First-principles data

| formula | symmetry | case | functional | remark | result |
|---|---|---|---|---|---|
| V<sub>2</sub>CrS<sub>6</sub> | #2 | Mo at the Cr position, on 1 of 4 sublattice sites | DFT-LDA | - | D(E) averaged from about 0.4 eV below to about 0.4 eV above E<sub>F</sub> 0.518 states/eV per atom; spin polarization near the Fermi level -7.30 %; net μ<sub>spin</sub> per cell 5.055 Bohr magnetons; largest single-site spin moment (m<sub>max</sub>) 2.164 Bohr magnetons |
| L12 TaCo<sub>3</sub> | #221 | Sn at the Ta position, on 1 of 8 sublattice sites | optPBE-vdW | - | D(E) averaged from about 0.4 eV below to about 0.4 eV above E<sub>F</sub> 1.197 states/eV per atom |
| TiTa<sub>2</sub>NbC<sub>3</sub> | #160 | - | r2SCAN meta-GGA | - | D(E) averaged from about 0.4 eV below to about 0.4 eV above E<sub>F</sub> 0.455 states/eV per atom |
| TiIrGe | #190 | - | rev-vdW-DF2 | - | D(E) averaged from about 0.4 eV below to about 0.4 eV above E<sub>F</sub> 0.454 states/eV per atom |
| Ta7WC4 | Pm | V substituting for Ta (site 5 of 7), 1 in 14 | HSE06 hybrid DFT | - | D(E) averaged from about 0.4 eV below to about 0.4 eV above E<sub>F</sub> 0.270 states/eV per atom |
| AuNiBi | #216 | neutral Bi vacancy, 24-site supercell | DFT-LDA | - | D(E) averaged from about 0.4 eV below to about 0.4 eV above E<sub>F</sub> 0.637 states/eV per atom |
| MgCu4P2 | C2/m | - | r2SCAN meta-GGA | - | D(E) averaged from about 0.4 eV below to about 0.4 eV above E<sub>F</sub> 0.132 states/eV per atom |
| La<sub>2</sub>Au<sub>4</sub>AgGa<sub>3</sub> | #21 | Sn at the Ga position (4-fold site), on 1 of 9 sublattice sites | HSE06 hybrid DFT | - | D(E) averaged from about 0.4 eV below to about 0.4 eV above E<sub>F</sub> 0.454 states/eV per atom |
| Ti<sub>3</sub>GaC | #65 | neutral Ti self-interstitial, 30-site supercell | r2SCAN meta-GGA | doubtful: the average over energy may be far from the value at the Fermi level itself, and can even change the other way | D(E) averaged from about 0.4 eV below to about 0.4 eV above E<sub>F</sub> 0.637 states/eV per atom |
| Sc<sub>2</sub>NO | #166 | neutral O vacancy, 28-site supercell | mBEEF | - | D(E) averaged from about 0.4 eV below to about 0.4 eV above E<sub>F</sub> 0.277 states/eV per atom |
| Ge<sub>2</sub>Si<sub>5</sub>C<sub>5</sub>Sn<sub>2</sub> | #160 | neutral Cu in an interstitial position, 42-site supercell | DFT-LDA | - | D(E) averaged from about 0.4 eV below to about 0.4 eV above E<sub>F</sub> 0.119 states/eV per atom |
| Zr<sub>6</sub>AuSn<sub>2</sub> | #157 | neutral Sn self-interstitial, 27-site supercell | rev-vdW-DF2 | - | D(E) averaged from about 0.4 eV below to about 0.4 eV above E<sub>F</sub> 0.807 states/eV per atom |
| CsCl-type RuSi | - | Pb at the Si position, on 1 of 16 sublattice sites | r2SCAN meta-GGA | - | D(E) averaged from about 0.4 eV below to about 0.4 eV above E<sub>F</sub> 0.175 states/eV per atom |
| LaZnIn | #186 | Cd at the Zn position, on 1 of 8 sublattice sites | DFT (PBEsol) | - | D(E) averaged from about 0.4 eV below to about 0.4 eV above E<sub>F</sub> 0.399 states/eV per atom |
| 1T-ZrTe2 | P-3m1 | - | r2SCAN+D3(BJ) | - | D(E) averaged from about 0.4 eV below to about 0.4 eV above E<sub>F</sub> 0.259 states/eV per atom |
| Ir<sub>2</sub>HgO<sub>6</sub> | #162 | neutral O self-interstitial, 27-site supercell | r2SCAN meta-GGA | - | D(E) averaged from about 0.4 eV below to about 0.4 eV above E<sub>F</sub> 0.520 states/eV per atom; spin polarization near the Fermi level -9.76 %; net μ<sub>spin</sub> per cell 7.33 Bohr magnetons; largest single-site spin moment (m<sub>max</sub>) 0.891 Bohr magnetons |
| VPt<sub>6</sub>Pd | #123 | neutral Pd vacancy, 32-site supercell | DFT (PBEsol) | - | D(E) averaged from about 0.4 eV below to about 0.4 eV above E<sub>F</sub> 1.079 states/eV per atom |
| Ni<sub>2</sub>Ge | #194 | Cr at the Ge position, 25% Cr substitution | HSE06 hybrid DFT | doubtful: the cells may be in different spin or electronic states, so their differences needn't come from the stated change | D(E) averaged from about 0.4 eV below to about 0.4 eV above E<sub>F</sub> 0.411 states/eV per atom; net μ<sub>spin</sub> per cell 5.127 Bohr magnetons |
| ScRhGa<sub>5</sub> | #123 | neutral Rh vacancy, 28-site supercell | OFR2 | - | D(E) averaged from about 0.4 eV below to about 0.4 eV above E<sub>F</sub> 0.344 states/eV per atom |
| Ti<sub>5</sub>Ge<sub>3</sub> | #69 | neutral Ge vacancy (9-fold site), 32-site supercell | DFT (PBEsol) | - | D(E) averaged from about 0.4 eV below to about 0.4 eV above E<sub>F</sub> 1.093 states/eV per atom |
| Ti<sub>3</sub>Ni | #44 | Al at the Ni position, 11.1% Al substitution | r2SCAN meta-GGA | - | D(E) averaged from about 0.4 eV below to about 0.4 eV above E<sub>F</sub> 1.083 states/eV per atom |
| FeCo<sub>2</sub>S<sub>4</sub> | #141 | - | HSE06 hybrid DFT | - | D(E) averaged from about 0.4 eV below to about 0.4 eV above E<sub>F</sub> 0.575 states/eV per atom |
| Cu<sub>3</sub>SbS<sub>4</sub> | #215 | As at the S position, 12.5% As substitution | OFR2 | - | D(E) averaged from about 0.4 eV below to about 0.4 eV above E<sub>F</sub> 0.420 states/eV per atom |
| AgCu3Al6 | P3m1 | Hg substituting for Al (site 2 of 6), 1 in 18 | HSE06 hybrid DFT | - | D(E) averaged from about 0.4 eV below to about 0.4 eV above E<sub>F</sub> 0.251 states/eV per atom |